Calculated properties

1. SnGeSeTe in R3m: PBEsol calculated band gap 0.40 eV